reaction of Rh(CH2CHCH2)3 with CH3OH to form Rh(CH2CHCH2)2(CH3O) and CH3CHCH2 in the gas phase / transition-state theory with Eckart tunneling on PW6B95-D3(BJ)//ωB97X-D3(BJ) (remark: the same calculation in ωB97M-V missed its lab check on rates) / log10 of the rate constant in cm³ molecule⁻¹ s⁻¹ (100 °C, high-pressure limit) -23.1 / log10 of the rate constant in cm³ molecule⁻¹ s⁻¹ (200 °C, high-pressure limit) -21.4 / log10 of the rate constant in cm³ molecule⁻¹ s⁻¹ (300 °C, high-pressure limit) -20.2 / log10 of the rate constant in cm³ molecule⁻¹ s⁻¹ (400 °C, high-pressure limit) -19.4
third transition state in the aqueous cleavage of the Ge-N bond of Ge(OH)3-NHGeH3 (a cluster model of germanium oxynitride) by F⁻, 3 further explicit waters, etchant at 1 mol/L, associative path; at this point: H transfer / ωB97M-V/SMD//B3LYP-D4 / Ge-N Wiberg bond order (bond to the leaving group) 0.45 / intrinsic atomic orbital charge on the central Ge 1.70 e / intrinsic atomic orbital charge on the leaving N -0.87 e
amorphous oxide with a metal composition of In:Ga:Zn = 1:3:2, Ga atom (bonded to 4 O; 2.42 Å from the defect) at an O vacancy holding two H (charge 0; as two H on metals; the missing O was bonded to 2 In and 1 Ga; nearest metals In at 1.8 Å, Ga at 1.8 Å, In at 2.3 Å, Ga at 3.1 Å and Ga at 3.2 Å) / LAK on r2SCAN geometries (remark: such values missed their lab check; a learned potential made the glass) / quadrupole coupling C_Q of ⁷¹Ga 25.9 MHz
aluminum (#225), glide on (110) with slip vector 1/2[1-10] / RPBE on r2SCAN geometries (remark: not checked against measurements) / unstable stacking fault energy (relaxed only along the normal) 446 mJ/m²
Ni adatom on Ni/Si-terminated δ-Ni2Si(001), ideal cut, lowest-energy termination / RPBE + transition-state theory with r2SCAN vibrations (remark: the same calculation in r2SCAN missed its lab check on pure metals' adatoms; this ideal face wouldn't be stable in equilibrium) / log10 of the defect's own diffusion coefficient in cm²/s at 300 °C (along [010]) -6.9
CH3NHCHCH2(ads) on Ni(111) / r2SCAN+rVV10//rev-vdW-DF2 (remark: the same calculation in rev-vdW-DF2 missed its lab check on binding energies) / harmonic free energy of adsorption at 10 Pa (200 °C) -0.34 eV / harmonic free energy of adsorption at 10 Pa (300 °C) -0.06 eV / harmonic free energy of adsorption at 10 Pa (400 °C) 0.22 eV
Hf0.5Zr0.5O2:Ga,Sc (antipolar Pbca, Ga = 3.12% of cations, Sc = 3.12% of cations, compensating V_O = 1.56% of O sites), stress-free, one quasi-random Hf15Zr15GaScO63 cell / HSE06 on r2SCAN+rVV10 geometries (remark: not checked against measurements) / calculated band gap (counting any defect levels) 5.29 eV
zincblende indium phosphide, H_i defect, in its lowest form at each charge / DFT-r2SCAN / lowest principal value of the elastic dipole (positive if it expands the crystal) (charge -1, Fermi level at the valence band top) -0.8 eV / middle principal value of the elastic dipole (positive if it expands the crystal) (charge -1, Fermi level at the valence band top) 1.0 eV / highest principal value of the elastic dipole (positive if it expands the crystal) (charge -1, Fermi level at the valence band top) 1.0 eV
amorphous oxide with a metal composition of In:Ga:Zn = 1:2:1, In atom (neighbours O at 2.06, 2.07, 2.17 and 2.29 Å; H at 1.77 Å; nearest metal Ga at 3.07 Å; 1.77 Å from the defect) at an O vacancy holding two H (charge 0; as two H on metals; the missing O was bonded to 3 In; nearest metals In at 2.1 Å, In at 2.1 Å, In at 2.1 Å, Ga at 3.2 Å and Zn at 3.7 Å) / LAK ΔSCF on r2SCAN geometries (remark: not checked against measurements; a learned potential made the glass) / core-level In 3d binding-energy shift (relative to its element's mean in the defect-free film) 0.12 eV
tungsten disilicide, (2 1 -1) surface plane, C11b structure, unreconstructed, vicinal to (110), third lowest-energy edge termination in PBEsol at midway chemical potentials, whose least coordinated atom is W with 5 neighbours, with 1 fewer Si atom per period than the crystal and its terraces would have / LDA on rescaled PBEsol geometries (remark: not checked against measurements) / surface energy (chemical potentials midway between the pure elements' limits) 3.56 J/m2
Mn substituting for Ru at the Σ3 (112)[1-10] symmetric tilt grain boundary in CsCl-type RuAl, 1.15 solute atoms per nm² / DFT-r2SCAN (remark: not checked against measurements) / segregation energy from the same sort of site in bulk RuAl (negative if bound) (most stable site) -0.29 eV
molybdenum (#229), chromium on a molybdenum site at a coherent twin boundary (CTB) on (112) / RPBE on r2SCAN geometries (remark: not checked against measurements; the guest's magnetic state differs between sites; this method finds another magnetic state) / segregation energy (on the site nearest the fault plane, negative if bound) 0.089 eV / segregation energy (on the lowest site near the fault, negative if bound) -0.056 eV
Ru(0001) (clean), band of the C-N stretch of NH bonded to C and Ru (mixed with the bend of CH bonded to two C and Ru; one mode per cell) at the reacting site after the step aniline → NHPh* + H* (aniline dissociates at a bond to H), 1.0 nm² cell / rev-vdW-DF2 (remark: such values missed their lab check in r2SCAN+rVV10; the product may have lower forms) / harmonic wavenumber 1234 cm-1
the fourth intermediate in the aqueous oxidation of the Si-Si bond of SiF3-SiH3 (a cluster model of silicon) by HO2⁻, 3 further explicit waters, etchant at 1 mol/L, multistep oxidation; at this point: adduct / B3LYP-D4/C-PCM / Si-Si distance (bond to the leaving group) 2.361 Å / Si-O distance (new bond) 1.772 Å / angle between the new bond and the bond to the leaving group 88 degrees
iPrOH adsorbed on bare W(110), coverage 0.88 per nm², intact / rev-vdW-DF2 (remark: the same calculation in r2SCAN+rVV10 missed its lab check) / adsorption energy (negative if bound) -1.04 eV
gaseous RhCp(CO)2, 10 Pa in 100 Pa of N2 / unimolecular rate theory on CCSD(T)//PBE0-D3(BJ) (remark: the same calculation in ωB97M-V missed its lab check on main-group rates; a ground state's spin is unsure) / log10 of an upper bound on the total one-step unimolecular decomposition rate in s⁻¹ (100 °C) -13.7 / log10 of an upper bound on the total one-step unimolecular decomposition rate in s⁻¹ (200 °C) -7.0 / log10 of an upper bound on the total one-step unimolecular decomposition rate in s⁻¹ (300 °C) -2.6 / log10 of an upper bound on the total one-step unimolecular decomposition rate in s⁻¹ (400 °C) 0.5 / temperature at which an upper bound on the total one-step unimolecular decomposition rate reaches 0.01 s⁻¹ 315 °C